Computed values

Compound, Symmetry, Theory, Computed electronic band gap [eV]
CrS23Sc24Se24, "P1, no. 1", HSE06, 0.0
BCNa, "P63/mmc, no. 194", r²SCAN+rVV10, 1.4
Ag3NbTe4, "P-43m, no. 215", HSE06, 1.6
AgPd2Se3, "P-3m1, no. 164", HSE06, 0.2